Calculated properties

According to LC-ωPBE-D3(BJ)/SMD//B3LYP-D4, the reaction between CH3COOH and SiF(OSiH3)3 in aqueous solution giving SiF(OSiH3)2(OC(O)(CH3)) and SiH3(OH) (non-ionized species at 1 mol·L⁻¹ in pure water, solvent not modeled explicitly) (remark: checked against only a few measurements) has a Gibbs free energy of reaction at 25 °C of 32.9 kJ/mol.
At the LC-ωPBE-D3(BJ)/SMD//B3LYP-D4 level, the aqueous reaction HF + SiH3(NH2) → SiH2F(NH2) + H2 (undissociated molecules at 1 mol/L in pure water, no explicit solvent) (remark: checked against only a few measurements; the continuum hydrates HF too weakly) shows a Gibbs free energy of reaction at 25 °C of -116.5 kJ/mol.
At the DLPNO-CCSD(T)/CBS//B3LYP-D4 plus ωB97M-V/SMD solvation level, the aqueous reaction H2F2O2Si2 (SMILES F[Si]1(F)O[SiH2]O1) + H3PO4 → SiF2(OSiH2OH)(OP(O)(OH)2) (undissociated molecules at 1 mol/L in pure water, no explicit solvent) (remark: checked against only a few measurements) shows a Gibbs free energy of reaction at 25 °C of -95.0 kJ/mol.
At the LC-ωPBE-D3(BJ)/SMD//B3LYP-D4 level, the aqueous transformation of the reactants H2O2 and Sc(OH)2(NHScF(OH)(H2O))(H2O) into the products ScF(OH)(OOH)(H2O) and Sc(OH)2(NH2)(H2O) (non-ionized species at 1 mol·L⁻¹ in pure water, solvent not modeled explicitly) (remark: checked against only a few measurements) shows a Gibbs free energy of reaction at 25 °C of -57.8 kJ/mol.
At the ωB97M-V/C-PCM//B3LYP-D4 level, the reaction CH3C(O)OOH + Ge(GeH3)(OGeH3)3 → CH3COOH + Ge(OGeH3)4 in aqueous solution (non-ionized species at 1 mol·L⁻¹ in pure water, solvent not modeled explicitly) (remark: checked against only a few measurements) shows a Gibbs free energy of reaction at 25 °C of -368.2 kJ/mol.
At the ωB97M-V/SMD//B3LYP-D4 level, the aqueous reaction Si(NH2)3(OSi(OH)3) + H3PO4 → Si(OH)(NH2)3 + Si(OH)3(OP(O)(OH)2) (non-ionized species at 1 mol·L⁻¹ in pure water, solvent not modeled explicitly) (remark: checked against only a few measurements) shows a Gibbs free energy of reaction at 25 °C of 13.4 kJ/mol and an electronic energy of reaction of 17.5 kJ/mol.
According to PBE0-D3(BJ)/SMD//B3LYP-D4, the reaction HF + SiH2(NH2)(SiH3) → SiH2F(NH2) + SiH4 in aqueous solution (non-ionized species at 1 mol·L⁻¹ in pure water, solvent not modeled explicitly) (remark: checked against only a few measurements; the continuum hydrates HF too weakly) has a Gibbs free energy of reaction at 25 °C of -132.1 kJ/mol.
At the r2SCAN-D4/SMD//B3LYP-D4 level, the aqueous reaction CH3COOH + Ti(OH)3(OTi(OH)3) → Ti(OH)3(OC(O)(CH3)) + Ti(OH)4 (undissociated molecules at 1 mol/L in pure water, no explicit solvent) (remark: checked against only a few measurements) shows a Gibbs free energy of reaction at 25 °C of 23.4 kJ/mol.
At the ωB97M-V/SMD//B3LYP-D4 level, the aqueous reaction H3PO4 + Sn(OH)3(OSiF3) → SiF3(OP(O)(OH)2) + Sn(OH)4 (undissociated molecules at 1 mol/L in pure water, no explicit solvent) (remark: checked against only a few measurements) shows a Gibbs free energy of reaction at 25 °C of 25.7 kJ/mol and an electronic energy of reaction of 31.6 kJ/mol.
At the PBE0-D3(BJ)/SMD//B3LYP-D4 level, the aqueous reaction H3PO4 + In(OH)2(NHInCl2(H2O))(H2O) → P(O)(OH)2(OInCl2(H2O)) + In(OH)2(NH2)(H2O) (undissociated molecules at 1 mol/L in pure water, no explicit solvent) (remark: checked against only a few measurements) shows a Gibbs free energy of reaction at 25 °C of -25.3 kJ/mol.
At the r2SCAN-D4/SMD//B3LYP-D4 level, the reaction S(O)2(OH)(OOH) + SiH2(OH)(AsH2) → H2SO4 + SiH2(OH)(OAsH2) in aqueous solution (non-ionized species at 1 mol·L⁻¹ in pure water, solvent not modeled explicitly) (remark: checked against only a few measurements) shows a Gibbs free energy of reaction at 25 °C of -389.5 kJ/mol.
According to ωB97M-V/C-PCM//B3LYP-D4, the aqueous reaction HOCl + SiH(SiH3)(OSiH3)2 → HCl + Si(OH)(SiH3)(OSiH3)2 (undissociated molecules at 1 mol/L in pure water, no explicit solvent) (remark: checked against only a few measurements) has a Gibbs free energy of reaction at 25 °C of -364.5 kJ/mol.